Computed values

Ti2NbCu6Al3 (P4/mmm, #123), -1.5% biaxial strain in the (001) plane, other dimensions held by DFT (r2SCAN) (remark: doubtful) → E_strain 6.523 meV per atom, direction-averaged in-plane stress σip (positive for tension) -5.228 GPa
Fe5PtCoNi3 (P4mm, #99), +1.6% biaxial strain in the (001) plane by MACE-MPA-0 (machine-learned potential) → E_strain 2.680 meV per atom, direction-averaged in-plane stress σip (positive for tension) 2.105 GPa
Mg2Pt4B (Cmmm, #65), -3% biaxial strain in the (001) plane, other dimensions held by PET-OMAD-S (machine-learned potential) → E_strain 37.35 meV per atom, direction-averaged in-plane stress σip (positive for tension) -14.86 GPa
Ba2SrY3Ag3Sn3 (Imm2, #44), -1% biaxial strain in the (100) plane by SevenNet-l3i5 (machine-learned potential) → E_strain 0.691 meV per atom, direction-averaged in-plane stress σip (positive for tension) -0.426 GPa
ScSbS (P4/nmm, #129), +4.5% uniaxial strain along [001], other dimensions held by PET-OMat-S (machine-learned potential) → E_strain 17.05 meV per atom, uniaxial stress σ (positive in tension) 5.388 GPa
ordered Ga0.6Al0.4As (I-4m2, #119), +3% uniaxial strain along [100] by GFN1-xTB (tight binding) → E_strain 4.455 meV per atom, uniaxial stress σ (positive in tension) 2.001 GPa
ordered Zn4Al0.5Ga0.5 (C2/m, #12), -1.5% biaxial strain in the (001) plane by DFT-PBEsol (remark: doubtful) → E_strain 2.791 meV per atom
ordered Sb2S1.5SeTe0.5 (P3m1, #156), +0.75% uniaxial strain along [1-100] by BEEF-vdW → E_strain 0.267 meV per atom, uniaxial stress σ (positive in tension) 0.373 GPa
SrRh4P3 (P4/mmm, #123), +3.6% shear strain between [110] and [001] by MACE-MPA-0 (machine-learned potential) → E_strain 1.269 meV per atom, shear component of the stress tensor 0.698 GPa
Cr3Si-type Mo3Pt, +1% biaxial strain in the (001) plane by MEAM (force field) → E_strain 5.662 meV per atom, direction-averaged in-plane stress σip (positive for tension) 6.337 GPa
Ca2AsI (P3m1), +2.25% shear strain between [0001] and [1-100] by DFT (r2SCAN) → E_strain -0.019 meV per atom, shear component of the stress tensor -0.008 GPa
CaLaIr4As4 (P4/mmm, #123), +4.5% biaxial strain in the (001) plane by LAK → E_strain 47.79 meV per atom, direction-averaged in-plane stress σip (positive for tension) 7.887 GPa
stannite Cu2CdGeSe4 (I-42m), -1.2% uniaxial strain along [110] by MACE-MPA-0 (machine-learned potential) → E_strain 0.657 meV per atom, uniaxial stress σ (positive in tension) -0.730 GPa
Cd6S2SeTe3 (P3m1), +2% uniaxial strain along [0001] by DFT (r2SCAN) → E_strain 2.116 meV per atom, uniaxial stress σ (positive in tension) 1.204 GPa
barium cuprate (Cmmm, #65), +1.6% uniaxial strain along [010] by r2SCAN+rVV10 → E_strain 2.767 meV per atom, uniaxial stress σ (positive in tension) 3.675 GPa
YBiO4 (I4_1/amd, #141), -0.8% biaxial strain in the (001) plane by DFT-PBEsol → E_strain 1.345 meV per atom, direction-averaged in-plane stress σip (positive for tension) -1.492 GPa